## Pd grain boundary diffusion along the Σ9 (221)[1-10] symmetric tilt boundary in fcc Au
DFT (r2SCAN) results
remark: this method missed its lab check
segregation energy from its most stable site in bulk Au (negative if bound): 0.04 eV